DFT results

| compound | space group | case | theory | remark | magnetization M [μB per atom] |
|---|---|---|---|---|---|
| Y2PdMn3Ga4 | No. 115 | - | LDA | - | 0.9 |
| Mo3S4Se2 | - | 2D slab | PBEsol | - | 0.1 |
| CoNiPd2 | No. 187 | - | LDA | - | 0.8 |
| USn3 | P4/mmm | +1.5% biaxial strain in the (110) plane | r²SCAN | - | 0.0 |
| YMn3Ga9 | No. 12 | +3% uniaxial strain along [001] | HSE06 | - | 0.7 |
| PdNi2Zn | No. 123 | - | AM05 | - | 0.3 |
| Co2V2O7 | C2/c | - | r²SCAN | - | 0.5 |
| VTi2Pt2S10 | No. 164 | on the lattice of VSn2Pt2S10 | rev-vdW-DF2 | - | 0.1 |
| Cu2CoI4 | No. 42 | +2.25% biaxial strain in the (001) plane, other dimensions held | LDA | - | 0.0 |
| TiFeCo4 | F-43m | - | LDA | - | 1.1 |
| FeCu3F7 | No. 65 | - | r²SCAN | doubtful: the cells may be in different spin or electronic states, so their differences needn't come from the stated change | 0.5 |
| Mo2VSe2Te4 | No. 156 | -1% biaxial strain in the (0001) plane | r2SCAN+rVV10 | - | 0.1 |
| Na3NiO2 | No. 136 | - | PBEsol | - | 0.2 |
| MnRu2Ga | R-3m | +1.5% biaxial strain in the (10-10) plane, other dimensions held | PBEsol | - | 0.0 |
| GdSF | P4/nmm | - | HSE06+SOC | - | 2.3 |
| WMn2Al | No. 123 | on the lattice of WMn2In | LDA | - | 0.2 |
| MnRu5Co6 | No. 65 | on the lattice of MnFe5Co6 | PBEsol | - | 0.0 |
| MoVTe4 | P-3m1 | +2% biaxial strain in the (0001) plane | rev-vdW-DF2 | - | 0.1 |
| MgFePdPt | No. 47 | - | TM | - | 0.9 |
| MnFe4Pt3Pd4 | Pmmm | - | rMS-RPBEl | not the ground state | 1.6 |
| SrMnGa3 | No. 221 | - | PBEsol | - | 0.0 |
| Sc5Co4Pb | No. 123 | - | WC | - | 0.0 |
| Y2Co5P2 | No. 123 | +3% biaxial strain in the (001) plane, other dimensions held | r²SCAN | doubtful | 0.3 |
| VTe2 | P-6m2 | spins ferromagnetic | vdW-DF2 | - | 0.3 |